Computed values

CdSe0.1875S0.8125/MgSe, coherently strained to (110)-oriented InP
functional: HSE06+SOC
electron barrier from the first layer into the second layer: 1.218 eV
hole barrier from the first layer into the second layer: 0.402 eV
computed Eg(first layer): 1.914 eV
computed Eg(second layer): 3.533 eV

Hg0.0625Cd0.9375S0.75Se0.25/Hg0.125Mg0.875S0.5625Se0.4375, coherently strained to (001)-oriented InP
functional: HSE06+SOC
electron barrier from the first layer into the second layer: 0.804 eV
hole barrier from the first layer into the second layer: 0.435 eV
computed Eg(first layer): 1.718 eV
computed Eg(second layer): 2.957 eV